First-principles data

compound & symmetry & method & offset of the lowest direct gap above the band gap computed with DD-r²SCANH [eV] \\
\hline
CaIn$_{2}$P$_{2}$ & P6$_{3}$/mmc & DD-r²SCANH with spin-orbit coupling & 0.25 \\
(NO)(PF6) & P1 & DD-r²SCANH & 0.07 \\